DFT results

## Ba1 Pt2 Si2 (Fddd)
r2SCAN results
electronic DOS at the Fermi energy: 0.49 per eV per atom

## Sr2Pd4Sn3Si (P-4m2)
r2SCAN results
electronic DOS at the Fermi energy: 0.45 per eV per atom

## Ir2 Mg3 Mn1 (Fd-3m)
r2SCAN results
electronic DOS at the Fermi energy: 0.25 per eV per atom

## Ba1 Ga2 In1 Zn1 (Imm2)
r2SCAN results
electronic DOS at the Fermi energy: 0.38 per eV per atom